DFT results

| Crystal | Space group | Case | Theory | Remark | Result |
|---|---|---|---|---|---|
| HgLiFrTe2 | I-4m2 | - | PET-MAD-S 1.6 (machine-learned potential) | - | E_form -0.9 eV atom⁻¹ |
| VHf2S2Se4 | P-3m1 | -0.8% strain applied along the [0001] axis | HSE06+D3(BJ) | - | max. atomic spin moment ms 1.316 μB; energy relative to the unstrained structure 0.267 meV per atom; σ (uniaxial, tension positive) -0.485 GPa |
| NbB3 | R-3m | - | r2SCAN meta-GGA | - | calculated band gap 0.0 eV |
| HfAg2SO6 | Fm-3m | 2.5 GPa | HSE06 hybrid DFT | - | V/N 10 Å³ per atom |
| Tl4Sc4Te7Se | R3m | - | PET-OMAD-S (machine-learned potential) | without LO-TO splitting | maximum zone-center phonon frequency (no LO-TO splitting) 240 1/cm |
| ordered SnSe0.5Te0.5 | Cm | +1% strain applied along the [100] axis | MS0 | doubtful: the gap is so narrow that the bands may be inverted | hole effective mass mh* harmonically averaged over directions 0.158 mₑ |
| Li2ZnGeS2Se2 | Fmm2 | - | SevenNet-l3i5 (machine-learned potential) | - | E_form -0.8 eV atom⁻¹ |
| CdZn4Hf6Si | Cmmm | - | r²SCAN+SOC | doubtful: it includes the strain energy of another functional's geometry | E_form -0.2 eV atom⁻¹ |
| Zn4PbS3Te2 | I4/mmm | - | DFT (PBEsol) | - | mean density of states in a window of roughly ±0.2 eV centred on EF 0.247 states/eV per atom |
| CdPbSe2 | P4/mmm | - | DFT (PBEsol) | - | E_form -0.5 eV atom⁻¹ |
| NiAl2 | Fm-3m | - | DFT-LDA | - | compression modulus 130 GPa |
| CuAg3Co3Rh | P-4m2 | ε_biax = -2.25% in the (110) plane | SevenNet-l3i5 (machine-learned potential) | - | V/N 14 Å³ per atom |
| BiHg3I3 | Pm | -1.5% strain applied along the [010] axis | r2SCAN meta-GGA | - | R(589 nm) 27.65 %; 589 nm refractive index 3.019; k (589 nm) 0.734; 193 nm refractive index 1.661; k (193 nm) 1.518 |
| TiTa2SnS8 | P2/m | - | r²SCAN+D3(BJ)-ATM | - | V/N 21 Å³ per atom |
| SnCaTeO6 | P312 | +2% strain applied along the [1-100] axis | HSE06 hybrid DFT | - | V/N 14 Å³ per atom |
| Sn3S3Se2Te | P3m1 | ε_biax = +1.6% in the (0001) plane | r²SCAN+D3(BJ) | doubtful: the average over energy may be far from the value at the Fermi level itself, and can even change the other way | mean density of states in a window of roughly ±0.2 eV centred on EF 0.119 states/eV per atom |